Calculated properties

The (101) surface of ErPS (Pnma) (ending in Er over Er and S, from the bulk band edges) was studied in DFT-r2SCAN (remark: 4f levels left out), where its electron affinity χ equals 3.86 eV. Within DFT-r2SCAN, an IrVO₅(110) slab (No. 15) (outermost layer a half-occupied layer of O, subsurface V, O, a half-occupied layer of O and O) is found to have a WF of 7.89 eV.